Calculated properties

Interstitial hydrogen in InAl<sub>7</sub>N<sub>8</sub> in Cm (atomically ordered alloy) was studied in DD-RSH-CAM (remark: a lower state may be missing; this method missed its lab check), where its transition level above valence band (+1/-1) equals 3.81 eV and its transition level below conduction band (+1/-1) equals 1.41 eV.
Within r²SCAN+rVV10, the reaction Hf(NEtMe)4 → C12H31HfN4* + H* (by C-H scission; Hf(NEtMe)4 = tetrakis(ethylmethylamido)hafnium) at a full inhibitor layer of acetic acid (bound by AcOH → C2H3O2* + ½ H2; 7.6 per nm²), less one molecule per cell, on bare Ru(0001) (1.57 nm² cell) (remark: not checked against measurements) is found to have a transition-state energy (relative to the separated reactants) of 0.33 eV, an activation barrier (from the adsorbed state) of 1.08 eV, a shift of the transition-state energy by the inhibitor (inhibited less uninhibited surface, each at its best site) of 3.79 eV and a reaction energy (from the separated reactants to the adsorbed products) of 0.22 eV.
A15 Mo3Ge in Pm-3n (r2SCAN structure) was studied in r²SCAN + SOC + Boltzmann transport with a constant mean free path (remark: not checked against measurements), where its transverse orbital magnetoresistance Δρ/ρ (averaged over three axes, with field times mean free path at 100 T nm) equals 2.0 %, its transverse orbital magnetoresistance Δρ/ρ (averaged over three axes, with field times mean free path at 1000 T nm) equals 37 %, its longitudinal orbital magnetoresistance Δρ/ρ (averaged over three axes, with field times mean free path at 100 T nm) equals 0.23 % and its longitudinal orbital magnetoresistance Δρ/ρ (averaged over three axes, with field times mean free path at 1000 T nm) equals 2.7 %.
Within r²SCAN+rVV10, 3-hexyne adsorbed on Si(100)-(2×1), with one Cl on each dimer atom (non-dissociative adsorption, θ = 0.85 nm⁻²) (remark: at best metastable, as a reacted form is lower in r2SCAN+rVV10) is found to have a deformation energy of the surface of 0.00 eV, a deformation energy of the adsorbate of 0.00 eV, an interaction energy of the deformed adsorbate and surface of -0.40 eV and a nonlocal dispersion term of the adsorption energy of -0.27 eV.